First-principles data

Within HSE06, the (001) surface of Ba2GeAs2 (space group P21/c) (ending in Ge over Ba, from the bulk band edges) is found to have an EA of 2.40 eV.